First-principles data

At the DFT (r2SCAN) level, O at the Σ7 (321)[-111] symmetric tilt grain boundary in fcc Cu (one solute atom per 0.96 nm²) (remark: this method missed its lab check) shows a lowest segregation energy, referenced to an interstitial site in bulk Cu (negative values favour segregation) of -0.91 eV.
At the DFT (r2SCAN) level, O at the coincidence interface of Cu(111) with Ta-terminated WC-type TaN(0001) (substituting on the most open Cu site, one solute atom per 0.66 nm², matched at 4:3 surface cells, rotated by 30°, TaN strained by -0.6% and -0.6%) (remark: not checked against measurements; an idealized interface, with no sites tried inside the TaN; the solute relaxes over 1 Å off that site) shows an energy of the segregated solute minus that of the solute on an interstitial site in bulk Cu of -2.80 eV.
According to DFT (r2SCAN), oxygen at the coincidence-lattice interface of copper (111) with the nitrogen-terminated (111) face of TiN (Cu replaced by a solute atom 2.8 Å from the interface, coverage one solute per 0.66 nm², 4 and 3 surface cells matched, relative rotation 30°, TiN strained -2.4% and -2.4%) (remark: not checked against measurements; an idealized interface, with no sites tried inside the TiN) has an energy of the segregated solute minus that of the solute on an interstitial site in bulk Cu of 0.30 eV.
According to RPBE, oxygen at the coincidence interface of copper (111) with silicon-terminated 3C-SiC(111) (0.72 nm² of interface per solute atom, surface cell ratio 13:9, relative rotation 13.9°, residual SiC strain -1.4% / -1.4%) (remark: not checked against measurements; an idealized interface, with no sites tried inside the SiC) has a lowest segregation energy, referenced to an interstitial site in bulk Cu (negative values favour segregation) of -2.52 eV.